ZrZn2Al (112) surface (space group P4/mmm); r²SCAN; surface formation energy 1.9 J/m²
SbO2F (space group C2/c); r2SCAN+rVV10; net spin moment 0.0 μ_B/atom
MgCu3 (space group R3m); r²SCAN; net spin moment 0.0 μ_B/atom
AuWSbO6 (space group C2); r2SCAN+U; density 7.22 g/cm³; energy above the convex hull of competing phases 172 meV per atom
Bi4As2S3 (space group P-3m1); r2SCAN+rVV10; shear modulus G 28 GPa; modulus of elasticity in tension 70 GPa
NdTbGaAlO6 (space group P2_1); HSE; electronic contribution to the dielectric constant 3.99; lowest zone-centre optical mode frequency 96 cm⁻¹; highest optical phonon frequency for q → 0 including the nonanalytic term 726 cm⁻¹
Hf2NbRh2B3 (space group Cmcm); GGA-PBEsol; average volume per atom 12 A^3/atom
ScGe4Te2 (10-17) surface (space group R-3m); r²SCAN; surface formation energy 0.5 J/m²
ZnBeS2 (space group I-42d); r²SCAN; density 3.42 g/cm³; energy above the convex hull of competing phases 13 meV per atom; crystal binding energy relative to isolated atoms 3.88 eV per atom
CoNiSi2 (001) surface (space group P2_1/m), no spin; r²SCAN; E_vac − EF 4.6 eV
ZnGaPS (space group Pmn2_1); r²SCAN; density 4.12 g/cm³; crystal binding energy relative to isolated atoms 3.38 eV per atom
Sc8Hf2N9 (space group P-1), dilute O solute; r²SCAN; solution energy of O on the N site -6.46 eV; solution energy of O on the N site at saturation 0.55 eV; relaxation volume of O on the N site -0.7 Å³
Hf2In2C (space group R-3m); r²SCAN; density 10.23 g/cm³; energy above the convex hull of competing phases 34 meV per atom; crystal binding energy relative to isolated atoms 5.65 eV per atom; DOS(EF) 0.33 per eV per atom
Rh2Th2O7 (331) surface (space group Fd-3m); r²SCAN (remark: may be polar); surface formation energy 1.1 J/m²
ordered Ta1.5Nb0.5S3 (space group P6_322); r2SCAN+rVV10; formation energy per atom -1.3 eV per atom
HfTa2Nb2W12Os2 (space group Cmmm); r²SCAN; theoretical E_gap 0.0 eV
AlO(OH) (space group R3m); r2SCAN+rVV10; density 3.19 g/cm³; energy above the convex hull of competing phases 29 meV per atom; crystal binding energy relative to isolated atoms 5.47 eV per atom [lab value: AlO(OH) (phase not stated): density 3.01 g/cm³]
ZnBeTe2 (11-20) surface (space group R3m); r2SCAN+rVV10; surface formation energy 0.5 J/m²
BaGeSiO5 (space group P2_12_12_1); HSE; average volume per atom 16 A^3/atom
CsRh5IrAl4Te2 (space group Pmmm); r²SCAN; surface energy of the most stable facet and termination 0.24 J/m²; work function ϕ of the energetically favoured termination of the easiest-to-form crystal face 0.91 eV
Ra2P2S6 (space group P21/c), (110) surface; r²SCAN; surface formation energy 0.2 J/m²
ordered Rb0.5Na0.25Li0.25CaI3 (space group C2/m); r²SCAN; average volume per atom 44 A^3/atom
ScInI6 (space group R3); HSE; theoretical E_gap 2.5 eV
TbCuSeS (space group P21/c); HSE; formation energy per atom -1.5 eV per atom